DFT results

With HISS, we obtain for Fe replacing Ge (Fe_Ge) in rutile germanium oxide (space group #136) (net spin 3 μB at charge +1 and 2 μB at charge 0) (remark: this method missed its lab check) a (+1/0) defect level above the top of the valence band of 0.34 eV and a (+1/0) defect level below the bottom of the conduction band of 4.70 eV.